Calculated properties

Crystal  Symmetry  Case  Theory  Result
Rb2MoO2S2  C2/c  (001) surface, 12.7 Å film  PET-OMAD-S (machine-learned potential)  E_surf 0.12 J/m²
Sn2Zn2SrBa  P-3m1, #164  (11-20) slab, 6.9 Å thick film  DFT-PBEsol  calculated Eg 0.00 eV